DFT results

Task: estimate the PBEsol ΔSCF on r2SCAN+rVV10 geometries result for a Zr atom (in C6H18N3Zr; bonded to 3 N, and to 3 O of the surface) of the adsorbed product of the step O-H* + Zr(NMe2)4 → O-Zr(NMe2)3* + HNMe2 on hydroxylated m-ZrO2(001) at a bridging OH coverage of 7.5 nm⁻² (adsorbate coverage of 0.93 per nm²) (remark: not checked against measurements; the product may have lower forms; less sure for a transition metal in a compound).
Answer: core-level Zr 3d5/2 binding-energy shift relative to Zr bonded to 4 N in gaseous Zr(NMe2)4 0.37 eV